Simulation summary

- ordered Mg₀.₅Zn₀.₅O [Pmn2₁], +0.8% equibiaxial strain in (001): MACE-MPA-0 (machine-learned potential) energy relative to the unstrained cell 0.686 meV/atom, mean in-plane stress, positive in tension 1.071 GPa
- KAgTe [P-62m]: HSE06 hybrid DFT energy of formation -0.68 eV per atom
- Pd₃Pt₆ScY₂ [C2/m], +1.5% equibiaxial strain in (010): LDA (VWN) density of states within about 0.4 eV of the Fermi level 0.707 states/eV per atom
- Si₄Ta₃ [I4/mmm]: PET-OMat-S (machine-learned potential) bulk modulus 174 GPa